First-principles data

Q: What does DFT-r2SCAN give for NbV2Pd6 [#12]?
A: The per-atom electron population of the occupied Nb(4d) states is 4.0, the EF-referenced center of mass of the occupied Nb 4d partial DOS is -2.97 eV, the per-atom electron population of the occupied V(3d) states is 3.7, the EF-referenced center of mass of the occupied V 3d partial DOS is -1.81 eV, the per-atom electron population of the occupied Pd(4d) states is 9.2 and the EF-referenced center of mass of the occupied Pd 4d partial DOS is -3.46 eV.

Q: What does DFT-r2SCAN give for Ca2Pt2Sn3 [C2/m]?
A: The Ca 3d projected DOS at the Fermi level (states/eV per Ca atom) is 0.37, the Pt 5d projected DOS at the Fermi level (states/eV per Pt atom) is 0.21, the Sn 5s projected DOS at the Fermi level (states/eV per Sn atom) is 0.054 and the Sn 5p projected DOS at the Fermi level (states/eV per Sn atom) is 0.36.

Q: What does DFT-r2SCAN give for La2YMg6 [#191]?
A: The avg. Bader vol. (La) is 32.4 Å3, the avg. Bader vol. (Y) is 26.0 Å3 and the avg. Bader vol. (Mg) is 23.8 Å3.

Q: What does DFT-r2SCAN give for Y2Ni3Ga6 [P-62m]?
A: The unscreened free-carrier plasma energy ħω_p is 3.53 eV, the smallest eigenvalue of the unscreened plasma frequency tensor is 2.95 eV, the first (lowest) plasmon energy is 14.28 eV, the negative of the ratio of the real to the imaginary part of the permittivity at 633 nm is 0.42, the solar absorptivity of the opaque material is 37 % and the visible light transmittance of a 10 nm film is 39 %.

Q: What does DFT-r2SCAN give for ScMg2Au2 [#59]?
A: The spectral position of the reflectivity minimum is 470 nm and the dip reflectance is 51 %.

Task: estimate the DFT-r2SCAN result for the 189Os Mössbauer spectrum of LiOsWO6 [P42nm].
Answer: isomer shift δ at the Os site referred to the iridium-189 source -0.13 mm/s

Task: estimate the DFT-r2SCAN result for LaPdScSe3 [#11].
Answer: C11 96.7 GPa, C12 42.4 GPa, C13 63.0 GPa, C22 141 GPa, C23 57.1 GPa and C33 80.5 GPa

Q: What does DFT-r2SCAN give for CuSbSe [#62]?
A: The absolute value of eQV_zz/h at the antimony nucleus is 281 MHz, the highest-frequency Sb NQR line is 74.4 MHz, the Vzz(Se) is 29.6 ×10²¹ V/m² and the electric field gradient asymmetry η at the selenium nucleus is 0.01.

Task: estimate the r2SCAN+U result for Ca2Fe2O7 [#74].
Answer: avg. Bader vol. (Ca) 11.3 Å3, avg. Bader vol. (Fe) 6.4 Å3 and avg. Bader vol. (O) 12.3 Å3

Task: estimate the DFT-HSE06 result for RbAu(SO4)2 [#2].
Answer: calculated direct gap Eg^dir 3.61 eV, calculated Eg^SOC 3.52 eV and calculated Eg^dir (with SOC) 3.68 eV

Task: estimate the DFT-r2SCAN result for Ba2MgAu3Zn4 [#115].
Answer: Re εr at 633 nm wavelength -13 and absorptive part ε2 of the complex permittivity for 633 nm light 15

Task: estimate the DFT-r2SCAN result for LaMgPd4Ga2 [#166].
Answer: imaginary part of the dielectric constant due to interband transitions at 3 eV 7.4 and imaginary part of the dielectric constant due to interband transitions at 5 eV 6.2

Q: What does DFT-r2SCAN give for Y3Mg3CuZn2 [P-62m]?
A: The unscreened free-carrier plasma energy ħω_p is 3.65 eV, the smallest eigenvalue of the unscreened plasma frequency tensor is 2.89 eV, the first (lowest) plasmon energy is 3.80 eV, the width of the transparency window above the plasmon is 0.00 eV, the negative of the ratio of the real to the imaginary part of the permittivity at 633 nm is 0.83 and the solar absorptivity of the opaque material is 35 %.

Task: estimate the DFT-r2SCAN result for Nb3Co4Ga2 [#164].
Answer: magnetization M 0.55 Bohr magnetons per atom

Q: What does DFT-r2SCAN give for Ag2PbSiS4 [I222]?
A: The density of states effective mass for electrons is 2.8 m_0, the NC (300 K) is 1.2e+20 cm^-3, the CB1–CB2 separation is 0.31 eV, the effective mass of a hole (m*h) is 0.42 m_0, the valence band DOS mass is 0.45 m_0 and the effective density of states at the valence band edge at 300 K is 7.6e+18 cm^-3.

Task: estimate the DFT-r2SCAN result for CaAg4Zn8 [#139].
Answer: V/N 16.9 Å³/atom